Simulation summary

crystal & symmetry & case & method & remark & result \\
\hline
otherwise H-covered Si(001)-2×1 & - & band of the antisymmetric deformation of SiH3 bonded to Ge (mixed with the antisymmetric deformation of SiH3 bonded to Si; 2 modes per cell) at the reacting site after the step Si2H6(g) → SiH3* + SiH3* (at the two atoms of one dimer (bare Si and bare Ge)), 2.4 nm² cell & rev-vdW-DF2 & the product may have lower forms & intensity-weighted band centre (harmonic) 906 cm⁻¹ \\
quartz (silicon dioxide) & P3$_{2}$21 & carbon-lithium pair (C$_\text{O}$–Li$_\text{i}$), charge 0, C1 symmetry, local vibrational mode: the highest of 2 found about its light atoms, in a phonon gap & RPBE at r2SCAN's lattice & its lab check passed, but had no case like this; further local modes may be missing & harmonic vibrational frequency 956 cm⁻¹ \\